DFT results

Compound; Space group; Theory; Result
KNiAsO4·H2O; Pmn21; r2SCAN+U; "dNN(H–O) 0.98 Å; dNN(As–O) 1.67 Å; dNN(Ni–O) 2.02 Å; dNN(K–O) 2.67 Å"
CsCuCrTe2Se; P21/m; r2SCAN+rVV10; "dNN(Cu–Se) 2.40 Å; dNN(Cr–Se) 2.56 Å; dNN(Cu–Te) 2.59 Å; dNN(Cr–Te) 2.73 Å; dNN(Cs–Se) 3.56 Å"
BePH3; C2; r2SCAN+rVV10; "dNN(P–H) 1.42 Å; dNN(Be–H) 1.46 Å"
Mn2Au6Zn; P42/mnm; r²SCAN; "dNN(Au–Zn) 2.67 Å; dNN(Mn–Au) 2.78 Å"
Pd₃Ag₂Zn; Cmmm; r²SCAN; "dNN(Pd–Zn) 2.61 Å; dNN(Pd–Ag) 2.67 Å"
Ta₆WRu₅; Immm; r²SCAN; "dNN(Ta–Ru) 2.68 Å; dNN(Ta–W) 2.72 Å"
Ca₂Au₇Ge₂; C2/m; r²SCAN; "dNN(Au–Ge) 2.56 Å; dNN(Ca–Au) 3.06 Å"
La₆MgGa; I4/mmm; r²SCAN; "dNN(La–Ga) 3.33 Å; dNN(La–Mg) 3.33 Å; first-neighbor distance r(La–La) 3.75 Å"